Simulation summary

The (10-10) surface of Ti3CN2 in P-3m1 (5.2 Å film) was studied in SevenNet-0 (machine-learned potential), where its specific surface energy equals 2.69 J/m². the CoNiAl2(100) surface in Pmma (6.1 Å thick film) was studied in r2SCAN, where its calculated band gap equals 0.00 eV. Within MS2, a 2D sheet of ZrSeTe (biaxial strain ε_∥ = -2%) is found to have an electronic DOS in a window of about ±0.4 eV centered on the Fermi energy of 0.245 states/eV per atom. A N_C center (site 2 of 2) in W2C in P-31m (1 out of 9) was studied in PBE, where its lattice constant a equals 5.244 Å, its cell parameter along the c axis equals 4.781 Å, its doped-site bond distance d_avg, averaged over the 6 nearest neighbours equals 2.136 Å and its change in average atomic volume equals -0.095 %. the CdTaVO6(010) surface in Cm (3.7 Å thick film) was studied in PBEsol, where its mean distance to the closest neighbouring atom equals 1.824 Å, its slab thickness d between the centres of the outermost atoms equals 2.809 Å and its shortest interatomic distance d_min equals 1.663 Å. the L10 FePd(110) surface in P4/mmm (3.8 Å thick film) was studied in AM05, where its calculated band gap equals 0.00 eV. A V_I^0 center in K3ClI2 in C2/m (biaxial ε_∥ = +2.4%, (11-20) plane in the ordered lattice's basis, cell size 24 atoms, μ_i at pure-element values) was studied in MACE-MPA-0 (machine-learned potential) (remark: doubtful), where its ΔE_f equals 3.13 eV. the GaAl3As3Bi(11-20) surface in R3m (4.1 Å thick film) was studied in PBEsol, where its E_vac − E_CBM equals 3.71 eV.